First-principles data

## Sc4Sb2AsTe (P2/m)
r2SCAN meta-GGA results
a-axis lattice constant: 7.081 Å
cell length b: 4.076 Å
lattice parameter c: 7.090 Å

## CrMnCoSi (F-43m)
DFT (PBEsol) results
remark: doubtful
a-axis lattice constant: 5.594 Å
ρ_calc: 7.360 g/cc
nearest-neighbor distance averaged over all atoms: 2.422 Å
minimum distance between any two atoms: 2.422 Å

## Na2LiTlCl6 (R3), Pb substituting for Na (site 1 of 2), 1 in 6
HSE06 hybrid DFT results
a-axis lattice constant: 6.885 Å
lattice parameter c: 20.07 Å
avg. dopant–NN distance (6 neighbors): 2.900 Å
relative change in mean atomic volume: 4.003 %

## TiPt4Ni3Si8 (Pm), Co substituting for Pt (site 2 of 4), 1 in 8
r2SCAN meta-GGA results
a-axis lattice constant: 5.917 Å
cell length b: 3.468 Å
lattice parameter c: 10.80 Å
avg. dopant–NN distance (10 neighbors): 2.554 Å
relative change in mean atomic volume: -1.623 %

## CoBiAsO5 (P-1)
r2SCAN meta-GGA results
a-axis lattice constant: 5.243 Å
cell length b: 6.852 Å
lattice parameter c: 6.855 Å

## CaScB4 (P6/mmm), Zr substituting for Sc, 1 in 4
r2SCAN meta-GGA results
a-axis lattice constant: 3.196 Å
lattice parameter c: 7.540 Å
avg. dopant–NN distance (12 neighbors): 2.524 Å
relative change in mean atomic volume: 0.305 %

## Ca2Mg6Y (P6/mmm)
r2SCAN meta-GGA results
a-axis lattice constant: 9.144 Å
lattice parameter c: 3.480 Å

## NiAl2 (I4/mmm)
r2SCAN meta-GGA results
a-axis lattice constant: 3.998 Å
lattice parameter c: 11.18 Å

## BaCuGe3 (Fmm2)
r2SCAN meta-GGA results
a-axis lattice constant: 6.424 Å
cell length b: 6.464 Å
lattice parameter c: 10.21 Å
ρ_calc: 6.562 g/cc
nearest-neighbor distance averaged over all atoms: 2.709 Å
average nearest-neighbor distance around Ba (CN = 18): 3.488 Å

## SrScP (P4/nmm), B on the P site, substitution level 1/8
r2SCAN meta-GGA results
a-axis lattice constant: 4.211 Å
lattice parameter c: 9.708 Å
avg. dopant–NN distance (4 neighbors): 2.366 Å
relative change in mean atomic volume: 0.455 %

## Nb3Ir (Pm-3n), Lu on the Nb site, 4.17% Lu doping
r2SCAN meta-GGA results
a-axis lattice constant: 5.164 Å
avg. dopant–NN distance (14 neighbors): 3.033 Å
relative change in mean atomic volume: 0.885 %

## ordered Si0.25Ge0.75 (I-42d)
r2SCAN meta-GGA results
a-axis lattice constant: 5.607 Å
lattice parameter c: 11.21 Å
ρ_calc: 4.634 g/cc
nearest-neighbor distance averaged over all atoms: 2.415 Å
average nearest-neighbor distance around Si (CN = 4): 2.402 Å